Computed values

- interstitial O in amorphous InGaZnO4 of low density (5.53 g/cm³), charge 0, as a peroxide ion, with O bonded to Zn at 2.00 Å, Ga at 2.05 Å, In at 2.38 Å, and O bonded to Zn at 1.97 Å, Zn at 2.11 Å: r2SCAN (remark: a learned potential made the glass) interatomic distance in the O–O bond 1.495 Å, highest local vibrational mode frequency of the defect (harmonic, frozen host) 846 cm^-1, average partial charge of that oxygen from Bader analysis -0.71 e